Calculated properties

crystal & symmetry & case & functional & remark & E$_{rel}$ (reference: Pmm2 ordering, 44% unlike pairs) [meV atom⁻¹] \\
\hline
W$_{2}$MoCrC$_{4}$ & No. 25 & ordered, space group Pmm2, 67% unlike pairs & PET-OMat-S (machine-learned potential) & - & -2.840 \\
TaHfW$_{2}$N$_{4}$ & No. 8 & - & WC & doubtful: it includes the strain energy of another functional's geometry & -2.984 \\